First-principles data

| Compound | Space group | Case | Method | Remark | Result |
|---|---|---|---|---|---|
| reaction ScCl(g) → Sc(g) + Cl(g) | - | - | B2GP-PLYP-D3(BJ)//ωB97X-D3(BJ) | not checked against measurements; a ground state's spin is unsure | bond dissociation energy D_0 4.48 eV |
| H3PO4-assisted hydrolysis of the Si–O bond in the silicon oxynitride cluster model Si(NH2)3-OSiH3 in aqueous solution | - | 3 extra explicit H2O, [etchant] = 1 M, associative pathway | LC-ωPBE-D3(BJ)/SMD//B3LYP-D4 | this method missed its lab check | ΔG for forming the fourth intermediate, an adduct, from the isolated reactants at 25 °C -54.3 kJ/mol; Gibbs energy of the fifth transition state relative to the separated reactants (Si-O forms and H transfer, 25 °C) -29.9 kJ/mol; ΔG(INT5, adduct) at 25 °C relative to separated reactants -95.2 kJ/mol; Gibbs energy of the sixth transition state relative to the separated reactants (Si-O breaks and H transfer, 25 °C) -22.7 kJ/mol; Gibbs free energy of the product complex relative to the separated reactants at 25 °C -54.7 kJ/mol |
| alpha-Al2O3 | R-3c | Sb on Al's site, charge -2, Sb relaxed off the site, no free-carrier scattering, 1e20 defects/cm³ | r²SCAN + T-matrix and Boltzmann transport | this method missed its lab check on dopants that give free carriers; the defect's scattering is probably a little low; the change in the bonds probably reaches beyond the atoms calculated | mean phonon scattering rate at 2 THz due solely to defect-induced IFC changes 2.4 ns⁻¹; mean phonon scattering rate at 3 THz due solely to defect-induced IFC changes 13 ns⁻¹; mean phonon scattering rate at 4 THz due solely to defect-induced IFC changes 49 ns⁻¹; mean phonon scattering rate at 6 THz due solely to defect-induced IFC changes 360 ns⁻¹; mean phonon scattering rate at 8 THz due solely to defect-induced IFC changes 260 ns⁻¹; mean phonon scattering rate at 12 THz due solely to defect-induced IFC changes 290 ns⁻¹ |
| HfO2 in the polar orthorhombic Pca2_1 structure with Sc replacing 6.25% of the cations and O vacancies on 1.56% (compensating) and 1.56% (uncompensated) of the O sites | - | zero stress, one Hf30Sc2O62 special quasirandom structure (SQS) | DFT (PBEsol) | not checked against measurements | Hill-averaged bulk modulus 213 GPa; arithmetic mean of the Voigt and Reuss shear moduli 104 GPa |
| TiN(111), with a full layer of NH in the places of the next N | - | surface Ti atom (bonded to 6 N; 3.5 Å below the surface's top heavy atom; one of 12 alike) | r²SCAN ΔSCF on r²SCAN+rVV10 geometries | its lab check passed, but had no case like this; an idealized termination | ΔE_B(Ti 2p3/2) relative to the substrate line -0.02 eV; initial-state Ti 2p3/2 chemical shift referenced to the substrate signal -0.01 eV; Ti 2p3/2 XPS shift due to final-state effects, measured from the substrate's own peak -0.01 eV |
| aqueous conversion of [Sr(SO4)(H2O)7] (dodecahedral, singlet, ligand bound by 1 sulfuryl O) to [Sr(SO4)(H2O)5] (pentagonal bipyramidal, singlet, ligand bound by 2 sulfuryl O) | - | balanced by liquid water; ligand, in any protonation state: sulfate | PBE0-D3(BJ)/SMD//B3LYP-D4 with no outer waters | not checked against measurements | ΔG° at 25 °C 1.5 kJ/mol |
| hydrogenated amorphous silicon, with 10% H (modelled as H12Si108) | - | reaction Si-H + HF → Si-F + H2 of one molecule with one Si-H bond, at one 1.49 Å bond picked as typical, with the attacked Si bonded to 2 H and 2 Si, and the leaving H to 1 Si | r²SCAN+rVV10 | barely checked against measurements; a learned potential made the glass; probably about 0.2 eV too low, to judge by coupled cluster on molecules | transition-state energy above the molecule's lowest state beside the bond 0.98 eV |
| vitreous Al2SiO5 | - | reaction Si-O + HF → Si-F + H-O of one molecule with one Si-O bond, Si–O scission at a site chosen as representative, 1.64 Å bond, target Si bound to 4 O, leaving-group O shared by 1 Si and 1 Al with a bridging angle of 129° | r²SCAN+rVV10 | this method missed its lab check on reaction energies; a learned potential made the glass; the search is unsure in glasses with a metal; the molecule splits at another bond first | reaction free energy ΔG (T = 25 °C, p = 1 bar for each gas) 0.68 eV; reaction free energy ΔG (T = 400 °C, p = 1 bar for each gas) 1.28 eV; reaction free energy ΔG (T = 900 °C, p = 1 bar for each gas) 2.06 eV |
| adsorbed SO2 on clean RuAl(110) | - | adsorbed without dissociation, 1.00/nm² | r²SCAN+rVV10 | - | total Bader charge summed over the adsorbate atoms, net of nuclear charge -0.97 e; change in surface work function due to the adsorbate 0.76 eV |
| gas-phase dissociative electron attachment e⁻ + (SiMeCl2)2 → SiMeCl2⁻ + SiMeCl2 | - | parent molecule: 1,1,2,2-tetrachloro-1,2-dimethyldisilane | r²SCAN-D4//ωB97X-D3(BJ) | not checked against measurements | thermochemical threshold at 0 K 1.12 eV |
| gas-phase dissociation BH2Et → BH2 + C2H5 | - | - | ωB97M-V//ωB97X-D3(BJ) | not checked against measurements | bond dissociation energy D_0 4.41 eV |
| α-cristobalite SiO2(101) surface with 4.9 single silanols/nm² | - | etch step (*O)2GeF2 + HF(g) → (*O)GeF3 + *OH (HF breaking the Ge-O back bond; once the site has reacted with 1 HF; Ge in place of the reacting Si atom), computational cell spanning 1.63 nm² in the surface plane | RPBE//r²SCAN+rVV10 | r2SCAN+rVV10 missed its lab check on barriers | energy barrier from the adsorbed reactants to the transition state 1.00 eV; E(TS) − E(separated reactants) 0.69 eV; activation energy of the reverse reaction 0.60 eV |